When Sr2MgGa3Ge4 (P-4m2) is calculated with DFT (r2SCAN), the minimum Ga–Ge interatomic distance is 2.53 angstrom, the minimum Mg–Ge interatomic distance is 2.71 angstrom and the minimum Sr–Ge interatomic distance is 3.37 angstrom. We ran DFT (r2SCAN) on Ba2CuAu3 (Fmmm) and found that its minimum Cu–Au interatomic distance is 2.58 angstrom and its minimum Ba–Au interatomic distance is 3.42 angstrom. We ran DFT (r2SCAN) on Cs1 F12 K4 Pd3 (No. 204) and found that its minimum Pd–F interatomic distance is 1.96 angstrom, its minimum K–F interatomic distance is 2.58 angstrom and its minimum Cs–F interatomic distance is 3.37 angstrom. We ran DFT (r2SCAN) on Au1 C1 Ti2 (No. 63) and found that its minimum Ti–C interatomic distance is 2.09 angstrom and its first-neighbor distance r(Au–Au) is 2.72 angstrom. We ran DFT (r2SCAN) on Sr2Pt4AuIn3 (P-4m2) and found that its minimum Pt–In interatomic distance is 2.65 angstrom, its minimum Pt–Au interatomic distance is 2.79 angstrom and its minimum Sr–Pt interatomic distance is 3.24 angstrom. When Ag1 Bi1 S3 Sn1 (No. 11) is calculated with r2SCAN+rVV10, the minimum Ag–S interatomic distance is 2.51 angstrom, the minimum Bi–S interatomic distance is 2.68 angstrom and the minimum Sn–S interatomic distance is 2.81 angstrom. We ran r2SCAN+U on Ac2 Cu1 Mn1 O6 (No. 12) and found that its minimum Mn–O interatomic distance is 1.92 angstrom, its minimum Cu–O interatomic distance is 1.97 angstrom and its minimum Ac–O interatomic distance is 2.62 angstrom. We ran DFT (r2SCAN) on Cd1 Cs1 F6 Zn1 (No. 74) and found that its minimum Zn–F interatomic distance is 1.93 angstrom, its minimum Cd–F interatomic distance is 2.17 angstrom and its minimum Cs–F interatomic distance is 3.15 angstrom.